Computed values

a free-standing (011) film of 8 cation layers cut from polar orthorhombic (Pca21) Hf0.5Zr0.5O2, polar axis c, Hf and Zr in alternate planes, with 1 H2O taken up on each face and 1 × (H⁺ taken off on the positive face and H⁺ added on the negative face) per 37 Å² cell
functional: LDA on r²SCAN+rVV10 geometries
remark: not checked against measurements; rough, as the bare film leaves this phase
total adsorption energy E_ads of H₂O per cell, referenced to the clean film (negative = exothermic): -3.283 eV

Pmn21-HfO₂ (polar orthorhombic) as a freestanding (101) slab 6 cation layers thick, indexed on a 3.4 × 5.1 × 3.8 Å cell, 1×2 cell, with 1 × (O²⁻ added on the positive face and O²⁻ taken off on the negative face) per 52 Å² cell
functional: one-shot HSE06 on r²SCAN+rVV10 orbitals and geometries
remark: not checked against measurements; includes the effect of the field from its faces' net charge; it may have no barrier to the lower form; rough, as the bare film leaves this phase; only metastable
total-energy difference from the pristine slab per charge pair introduced at the surfaces (negative = stabilizing): 4.157 eV